Simulation summary

DD-RSH-CAM, as a correction to r²SCAN predicts that the (110) surface of CaGe2O5 (P-1) has an ionization energy (IE) calculated with the DD-RSH-CAM hybrid functional of 9.18 eV and a DD-RSH-CAM electron affinity of 2.83 eV. DD-RSH-CAM, as a correction to r²SCAN+rVV10 predicts that calcite-type BInO3 (10-14) (R-3c, rhombohedral) has an ionization energy (IE) calculated with the DD-RSH-CAM hybrid functional of 9.64 eV and a DD-RSH-CAM electron affinity of 3.15 eV. DD-RSH-CAM, as a correction to r²SCAN gives the (10-10) surface of MgZn7O8 (P3m1) an ionization energy (IE) calculated with the DD-RSH-CAM hybrid functional of 8.11 eV and a DD-RSH-CAM electron affinity of 3.77 eV. DD-RSH-CAM, as a correction to r²SCAN+rVV10 gives the (01-1) surface of As8Se3S9 (P-1) an ionization energy (IE) calculated with the DD-RSH-CAM hybrid functional of 6.15 eV and a DD-RSH-CAM electron affinity of 4.65 eV. DD-RSH-CAM, as a correction to r²SCAN predicts that the (100) surface of InAlN2 (Pna21) has an ionization energy (IE) calculated with the DD-RSH-CAM hybrid functional of 6.56 eV and a DD-RSH-CAM electron affinity of 3.32 eV. DD-RSH-CAM, as a correction to r²SCAN+rVV10 predicts that BO3Tl (10-14) (R-3c, rhombohedral) has an ionization energy (IE) calculated with the DD-RSH-CAM hybrid functional of 8.72 eV and a DD-RSH-CAM electron affinity of 5.33 eV. DD-RSH-CAM, as a correction to r²SCAN+rVV10 predicts that AlCuSTe (010) (Cc, monoclinic) has an ionization energy (IE) calculated with the DD-RSH-CAM hybrid functional of 6.24 eV and a DD-RSH-CAM electron affinity of 3.32 eV. DD-RSH-CAM, as a correction to r²SCAN+rVV10 gives chalcopyrite CuGaS2 (110) an ionization energy (IE) calculated with the DD-RSH-CAM hybrid functional of 6.45 eV and a DD-RSH-CAM electron affinity of 3.65 eV.